α-cristobalite SiO2(101) surface with a single-silanol density of 4.9 nm⁻², reaction OH* + aniline → NHPh* + H2O, 1.63 nm² cell by r2SCAN+rVV10 (remark: not checked against measurements) => reaction energy from the separated reactants to the adsorbed products 0.08 eV, ΔE, separated reactants → separated products 0.70 eV, reaction energy from the separated reactants to the separated products, with the surface annealed 0.17 eV, energy required to desorb the gaseous product 0.62 eV
reaction SnF(NH2)3(g) + e⁻ → SnF(NH2)2⁺(g) + NH2(g) + 2e⁻ by r2SCAN-D4//ωB97X-D3(BJ) (remark: not checked against measurements) => 0 K thermochemical threshold energy 10.51 eV
monoclinic HfO2 [P21/c], N on O's site next to a vacancy of O, charge +3, at a 3-fold site of O, C1 symmetry by r2SCAN => d(N–O) at the defect 1.525 Å, total magnetic moment (spin contribution) 0 μB
bare AlN(10-10) surface, Zr atom (bonded to 4 Cl, and to 2 N of the surface) of intact adsorbed ZrCl4, coverage 1.08 per nm² by r2SCAN ΔSCF on r2SCAN+rVV10 geometries (remark: its lab check passed, but had no case like this; its calibration, in a metal, may not carry over; less sure, as electrons probably drifted into a level that the hole pulls down; less sure for a transition metal in a compound) => Zr 3d5/2 binding energy (referenced to the vacuum level of the adsorbate-free surface, calibrated to one measured line) 187.26 eV
OH⁻ attack in aqueous solution that breaks the Si–Si bond of Si(OH)-Si at a (111)-type corner of a ten-atom silicon cage passivated with hydrogen, 3 further explicit waters, etchant at 1 mol/L, direct path with no adduct by r2SCAN-D4/SMD//B3LYP-D4 (remark: this method missed its lab check; a lower path may exist) => Gibbs energy of activation at 25 °C taken as the largest increase from the reactants or any preceding minimum 82.8 kJ mol⁻¹, log10 k (Eyring, per bond, k in s⁻¹, 25 °C, 1 M etchant) -1.7
the aqueous equilibrium [Co(H2O)6]²⁺ + C2H4O7P2⁴⁻ ⇌ [Co(C2H4O7P2)(H2O)4]²⁻ + 2 H2O, ligand, in any protonation state: 1-hydroxyethane-1,1-diphosphonate by PBE0-D3(BJ)/SMD//B3LYP-D4 with 12 explicit outer waters (remark: the same calculation in ωB97M-V/SMD missed its lab check; the method's mean absolute error on like measurements is 2.2 log units) => log₁₀ K_bind (25 °C) 17.2
gas-phase reaction YCl2(OH) → YCl2 + OH by ωB97M(2)//PBE0-D3(BJ) (remark: not checked against measurements) => bond dissociation energy at 298 K (as an enthalpy) 537.0 kJ mol⁻¹
low-density amorphous InGaZnO4 (5.24 g/cm³), O atom (bonded to 2 In and 1 Zn at 1.90 to 2.13 Å), defect-free, quenched sample 5 by HSE06 on r2SCAN geometries (remark: such values missed their lab check; a learned potential made the glass) => C_Q(¹⁷O) 5.68 MHz
wurtzite GaN [#186], N vacancy, net spin 1 μB at charge +2 and 0 μB at charge +1 by r2SCAN (remark: one charge is never the lowest (negative U); one charge would lose its carrier to a band; such values missed their lab check) => effective phonon energy ħΩ in charge state +2, along the +2/+1 configuration coordinate 20 meV, reorganization energy in charge state +1, from the optimized geometry of charge state +2 0.84 eV, SHR in charge state +1, from the geometry of charge state +2 31, effective phonon energy ħΩ in charge state +1, along the +2/+1 configuration coordinate 24 meV, emission bandwidth at 0 K for electron capture by a center of charge +2 0.40 eV
diamond cubic Si [#227], O–Pt complex (O_i–Pt_Si), charge +1, spin 1/2, about Cs symmetry, nucleus: O with 2 Si at 1.61 to 1.62 Å, part of the defect, 2.99 Å from the atom with the most spin by DD-PBE0 on HSE06 geometries (remark: probably depends on the cell's size) => a_iso(¹⁷O) -11.5 MHz, ¹⁷O anisotropic HFCC A_aniso (A∥ = A_iso + 2A_aniso) -0.19 MHz, ¹⁷O CQ -5.06 MHz, integrated spin magnetization in the atom's Voronoi volume 0.007 electrons
amorphous Si3N4, surface groups: 4.3 NH2/nm² + 4.3 NH/nm², reaction N-H* + MoCl5 → N-MoCl4* + HCl at a full inhibitor layer of 2,2,6,6-tetramethyl-3,5-heptanedione (enol) (bound by Hthd + NH2* → C11H19O2* + NH3; 1.7 per nm²), 1.16 nm² cell by r2SCAN+rVV10 (remark: not checked against measurements; its edge-sharing tetrahedra may be unusually reactive; one patch of a glass that a learned potential made; the by-product is still bonded; the slab has a lower form) => energy of reaction for forming the intermediate from isolated reactants (by-product not yet released) 0.82 eV
Cl on O's site in amorphous In-Ga-Zn oxide (In:Ga:Zn = 1:1:4), at an O site originally bonded to Ga at 1.84 Å, Zn at 1.99 Å, In at 2.18 Å, Zn at 2.25 Å by HISS (remark: a learned potential made the glass; not checked against measurements; one site in one model) => O vacancy filling energy relative to ½Cl2 (q = 0 empty, q = +1 filled, EF at the CBM, negative if exothermic) -1.88 eV, O vacancy filling energy relative to ½Cl2 (q = +2 empty, q = +1 filled, EF at the CBM, negative if exothermic) -2.83 eV
SiMe3(NMe2) adsorbed on diamond(100)-(2×1), with one H on each dimer atom, coverage 0.99 per nm², intact by r2SCAN+rVV10 (remark: not checked against measurements) => energy of adsorption, negative when adsorption is favorable -0.53 eV
c-In2O3, N atom occupying an O lattice site, charge +3, spin 1, about C1 symmetry, nucleus: O with 1 N at 1.26 Å and 1 In at 2.37 Å, 1.26 Å from the atom with the most spin by DD-PBE0 on HSE06 geometries => a_iso(¹⁷O) -25.2 MHz, ¹⁷O anisotropic HFCC A_aniso (A∥ = A_iso + 2A_aniso) 26.7 MHz, ¹⁷O CQ -7.39 MHz, integrated spin magnetization in the atom's Voronoi volume 0.581 electrons
solid W(C2HF6P)(CO)5 (C2HF6P has SMILES FC(F)(F)PC(F)(F)F), molecular crystal, space group P-1, 2 formula units per primitive cell by rev-vdW-DF2 => average W-C bond distance 2.043 Å, average W-P bond distance 2.455 Å, minimum intermolecular O–H distance 2.27 Å, minimum intermolecular O–C distance 3.18 Å, minimum intermolecular F–F distance 2.90 Å, minimum intermolecular W–O distance 4.05 Å
CH3C* → CH3* + C* on Co(0001) by RPBE//rev-vdW-DF2 => activation energy from the adsorbed reactant 1.95 eV
bare Cu(111), I atom (bonded to C, and to 2 Cu of the surface) of intact adsorbed EtI, coverage 1.14 per nm² by PBEsol ΔSCF on r2SCAN+rVV10 geometries (remark: not checked against measurements) => core-level I 3d5/2 binding-energy shift (relative to I bonded to C in gaseous EtI, after adding the adsorbate-free surface's work function) -1.06 eV
Ti in place of one Si atom in the top plane of the Si-terminated hexagonal MoSi2(10-11) surface by RPBE on rescaled rev-vdW-DF2 geometries (remark: the same calculation in rev-vdW-DF2 missed its lab check on pure metals) => substitutional energy of Ti at the Si site (μ_Ti and μ_Si from the pure solids) 0.00 eV, solute segregation energy (zero at the corresponding site 4.5 Å deep, negative where this site is more stable) -0.58 eV
amorphous Ga-Zn-O with Ga:Zn = 1:1, Zn atom (with a share of the trapped electrons; neighbours O at 1.99, 2.00 and 2.06 Å; nearest metal Ga at 2.43 Å; 1.84 Å from the defect) at an O vacancy (charge 0; the missing O was bonded to 2 Ga and 1 Zn; nearest metals Ga at 1.4 Å, Zn at 1.8 Å, Ga at 2.1 Å, Ga at 3.3 Å and Zn at 3.3 Å) by HSE06 on r2SCAN geometries (remark: such values missed their lab check; a learned potential made the glass) => zinc-67 quadrupolar coupling C_Q -20.3 MHz, quadrupole asymmetry parameter η 0.57
amorphous Al2O3 with 7.2 OH/nm², reaction O-H* + HfCl4 → O-HfCl3* + HCl at a full inhibitor layer of aniline (bound by aniline + OH* → C6H6N* + H2O; 4.5 per nm²), less one molecule per cell,, 1.11 nm² cell, gas at 10 Pa by transition-state theory on ωB97M-V//r2SCAN+rVV10 (remark: not checked against measurements; a higher saddle may lie on the way; from a constrained structure, not a true saddle; one patch of a glass that a learned potential made; the slab has a lower form; with estimated vibrations) => Arrhenius activation energy at 250 °C, relative to the adsorbed state 1.06 eV, base-10 logarithm of the unimolecular rate constant from the adsorbed state in s⁻¹ at 250 °C 2.9, log10 γ (γ = reaction probability per collision) at 250 °C 0.0
SiH2Cl2 adsorbed on bare InP(110), coverage 0.68 per nm², reacted: split into SiH2Cl (on P) and Cl (on In), 1 Si-Cl bond opened by ωB97M-V//r2SCAN+rVV10 (remark: the same calculation in r2SCAN+rVV10 missed its lab check; other products may be lower) => reactive adsorption energy relative to the gas-phase molecule (negative = exothermic) -1.40 eV
solid Al(tBu)3, molecular crystal, space group P21/c, 8 formula units per primitive cell, an ordered model of a disordered crystal by rev-vdW-DF2 => average Al-C bond distance 2.024 Å, minimum intermolecular H–H distance 2.16 Å, minimum intermolecular C–H distance 2.86 Å, minimum intermolecular C–C distance 3.52 Å, minimum intermolecular Al–C distance 2.85 Å
BN [F-43m], interstitial Ru, in the lowest form on its migration path by PBEsol (remark: not checked against measurements) => lowest principal value of the defect elastic dipole, q = +2, Fermi energy at the valence-band maximum (expansion positive) 34.2 eV, middle principal elastic dipole moment at charge +2, Fermi level at VBM (sign convention: positive expands the crystal) 51.9 eV, largest elastic dipole eigenvalue at charge +2, Fermi energy at the valence-band maximum (positive if the lattice expands) 74.4 eV
SiH2Cl2 adsorbed on bare hexagonal La2O3(0001), coverage 0.83 per nm², intact by r2SCAN+rVV10 (remark: at best metastable, as a reacted form is lower in r2SCAN+rVV10) => sum of the net atomic Bader charges over the adsorbate 0.02 e, adsorption-induced vacuum level shift 1.51 eV